At the HSE06 level, Fe on Ti's site in rutile TiO2 (P42/mnm) (charge 0, spin 2, about D2h symmetry, nucleus: O with 1 Fe at 1.87 Å and 2 Ti at 1.94 to 2.07 Å, 1.87 Å from the atom with the most spin, mean of 4 alike) shows a principal ¹⁷O hyperfine value (smallest in size) of 1.71 MHz, a principal ¹⁷O hyperfine value (middle in size) of -6.13 MHz, a principal ¹⁷O hyperfine value (largest in size) of -10.6 MHz and a core-polarization part of the isotropic ¹⁷O hyperfine coupling of 1.10 MHz.
According to PBE0-D3(BJ)//ωB97X-D3(BJ), the reaction N2H(g) + e⁻ → NH⁻(g) + N(g) (parent molecule: diazenyl radical) (remark: not checked against measurements; the neutral has a lower form) has a thermochemical threshold energy at 0 K of 5.81 eV.